First-principles data

DFT (r2SCAN) run on cubic Sc2O3 (space group Ia-3), vacancy of O next to a vacancy of Sc, charge -1, on the Sc site with 6 O at 2.08 to 2.16 Å finished: net Bader charge of one scandium atom located 4.0 Å from the centre of the defect = 2.07 e, net Bader charge of one scandium atom located 4.1 Å from the centre of the defect = 2.07 e
DFT (r2SCAN) run on ZnO (space group P63mc), Sc on Zn's site at the inversion domain boundary of the type IDB* on (10-10), charge +1 finished: Bader charge of Sc at the site nearest the fault plane = 2.03 e, nearest-neighbour distance of Sc at the site closest to the fault plane = 1.984 Å, scandium Bader net charge away from the fault (bulk-like site) = 2.03 e, nearest-neighbor distance of Sc far from the fault = 1.987 Å
r²SCAN+rVV10 run on single-atom Sc on a free-standing graphene monolayer with a 4-atom vacancy (central C + 3 first neighbours), where it lands finished: net Bader charge of Sc = 1.43 e, local magnetic moment on the Sc atom from Hirshfeld partitioning = 0.90 μB, net magnetic moment (spin) = 1 μB, nearest-neighbor Sc–C distance = 2.44 Å
r²SCAN+rVV10 run on single Sc atom on free-standing pristine h-BN monolayer, where it lands finished: net Bader charge of Sc = 0.54 e, local magnetic moment on the Sc atom from Hirshfeld partitioning = 2.13 μB, net magnetic moment (spin) = 3 μB, nearest-neighbor Sc–N distance = 2.53 Å, nearest-neighbor Sc–B distance = 2.54 Å
DFT (r2SCAN) run on interstitially incorporated Sc in amorphous Si3N4, charge +1, mean over cells' lowest sites (remark: a learned potential made the glass; the guest binds to a flaw of the glass in some cells) finished: net Bader charge of Sc = 1.90 e, net magnetic moment (spin) = 0 μB
r²SCAN (VASP) run on InAs (indium arsenide) (space group No. 216), Sc_In at the (111) intrinsic stacking fault, charge 0 finished: Bader charge of Sc at the site nearest the fault plane = 1.7 e, distance from Sc on the site closest to the fault plane to its nearest As neighbor = 2.639 Å, distance of the Sc atom from its nominal position when occupying the site nearest the fault plane = 0.02 Å, scandium Bader net charge away from the fault (bulk-like site) = 1.7 e, smallest scandium–arsenic separation well away from the fault = 2.637 Å, off-site shift Δr(Sc) at a site remote from the fault = 0.00 Å
DFT (r2SCAN) run on GaN (space group P63mc), Sc on Ga's site at the prismatic stacking fault on (11-20), with a shift of 1/2[1-101], charge 0 finished: Bader charge of Sc at the site nearest the fault plane = 1.90 e, nearest-neighbour distance of Sc at the site closest to the fault plane = 2.051 Å, scandium Bader net charge away from the fault (bulk-like site) = 1.90 e, nearest-neighbor distance of Sc far from the fault = 2.056 Å, V_rel (far from the fault) = 5.7 Å³
DFT (r2SCAN) run on Mo (molybdenum) (space group No. 229), Sc_Mo at the (112) CTB finished: Bader charge of Sc at the site nearest the fault plane = 1.39 e, nearest-neighbour distance of Sc at the site closest to the fault plane = 2.79 Å, scandium Bader net charge away from the fault (bulk-like site) = 1.36 e, nearest-neighbor distance of Sc far from the fault = 2.776 Å, V_rel (far from the fault) = 3.0 Å³
r²SCAN+rVV10 run on one Sc atom on free-standing pristine hexagonal bilayer SiO2, where it lands finished: net Bader charge of Sc = 0.76 e, local magnetic moment on the Sc atom from Hirshfeld partitioning = 1.27 μB, net magnetic moment (spin) = 1 μB, nearest-neighbor Sc–O distance = 2.48 Å, nearest-neighbor Sc–Si distance = 3.17 Å
DFT (r2SCAN) run on Ru (ruthenium) (space group No. 194), decohesion at a (0001) layer of scandium atoms substituting for ruthenium, 3.95 Sc per nm² or 1 per 4 primitive cells of the plane, neutral cell, cut between atomic planes 2.13 Å apart, with Sc on the relaxed surface after cleaving finished: Sc Bader charge = 1.48 e, shortest Sc-Ru interatomic distance = 2.751 Å, z(Sc) − z(topmost host atom) = 0.50 Å
DFT (r2SCAN) run on Pt (space group Fm-3m), Sc on Pt's site at the top of the slip by 1/6[11-2] on (111) finished: Bader charge of Sc at the site nearest the fault plane = 1.71 e, nearest-neighbour distance of Sc at the site closest to the fault plane = 2.76 Å, scandium Bader net charge away from the fault (bulk-like site) = 1.70 e, nearest-neighbor distance of Sc far from the fault = 2.77 Å, V_rel (far from the fault) = 2.0 Å³
DFT (r2SCAN) run on an extra Sc atom in amorphous SiO2, charge +1, mean over cells (remark: a learned potential made the glass) finished: q_Bader(Sc) at the migration saddle = 1.96 e, total magnetic moment at the transition state of migration = 0 μB, d_min(Sc–X), X = any atom, migration saddle point = 1.77 Å, distortion energy of the amorphous matrix at the saddle point for migration = 8.25 eV